First-principles data

compound & symmetry & theory & result \\
\hline
Pd7AgGe2 & I4/mmm & r²SCAN & imaginary part of the interband dielectric function at 3 eV 12; imaginary part of the interband dielectric function at 5 eV 5.1 \\
Ca5Al5Bi & P-6m2 & r²SCAN & imaginary part of the interband dielectric function at 0.5 eV 35; imaginary part of the interband dielectric function at 0.75 eV 33; imaginary part of the interband dielectric function at 1 eV 38; imaginary part of the interband dielectric function at 1.25 eV 31; imaginary part of the interband dielectric function at 1.5 eV 27; imaginary part of the interband dielectric function at 2 eV 23 \\
Ti2MnCoPt2Ga2 & P-4m2 & r²SCAN & imaginary part of the interband dielectric function at 3 eV 18; imaginary part of the interband dielectric function at 5 eV 11 \\
monoclinic BaCuS$_{3}$ & P2$_{1}$, monoclinic & r2SCAN+rVV10 & imaginary part of the interband dielectric function at 0.5 eV 16; imaginary part of the interband dielectric function at 0.75 eV 8.9; imaginary part of the interband dielectric function at 1 eV 4.8; imaginary part of the interband dielectric function at 1.25 eV 4.2; imaginary part of the interband dielectric function at 1.5 eV 2.3; imaginary part of the interband dielectric function at 2 eV 1.7 \\
monoclinic Sn$_{3}$P$_{4}$ & C2/m, monoclinic & r²SCAN & imaginary part of the interband dielectric function at 3 eV 16; imaginary part of the interband dielectric function at 5 eV 10 \\
CaSb3 & P-1 & r2SCAN+rVV10 & imaginary part of the interband dielectric function at 0.5 eV 3.1; imaginary part of the interband dielectric function at 0.75 eV 5.8; imaginary part of the interband dielectric function at 1 eV 9.3; imaginary part of the interband dielectric function at 1.25 eV 16; imaginary part of the interband dielectric function at 1.5 eV 24; imaginary part of the interband dielectric function at 2 eV 28 \\
orthorhombic SrLaCuSi$_{3}$ & Fmmm, orthorhombic & r²SCAN & imaginary part of the interband dielectric function at 3 eV 14; imaginary part of the interband dielectric function at 5 eV 8.5 \\
Cu3Au-type MnPd$_{3}$ & - & r²SCAN & imaginary part of the interband dielectric function at 3 eV 12; imaginary part of the interband dielectric function at 5 eV 5.4 \\
tetragonal BaMgAl & I4/mmm, tetragonal & r²SCAN & imaginary part of the interband dielectric function at 0.5 eV 37; imaginary part of the interband dielectric function at 0.75 eV 20; imaginary part of the interband dielectric function at 1 eV 18; imaginary part of the interband dielectric function at 1.25 eV 27; imaginary part of the interband dielectric function at 1.5 eV 26; imaginary part of the interband dielectric function at 2 eV 20 \\
orthorhombic MoIr$_{2}$ & Cmcm, orthorhombic & r²SCAN & imaginary part of the interband dielectric function at 3 eV 33; imaginary part of the interband dielectric function at 5 eV 14 \\
LaPdZnGe2 & I-4m2 & r²SCAN & imaginary part of the interband dielectric function at 3 eV 15; imaginary part of the interband dielectric function at 5 eV 11 \\
tetragonal NiIn$_{6}$ & P4/mmm, tetragonal & r²SCAN & imaginary part of the interband dielectric function at 0.5 eV 176; imaginary part of the interband dielectric function at 0.75 eV 99; imaginary part of the interband dielectric function at 1 eV 53; imaginary part of the interband dielectric function at 1.25 eV 34; imaginary part of the interband dielectric function at 1.5 eV 25; imaginary part of the interband dielectric function at 2 eV 22 \\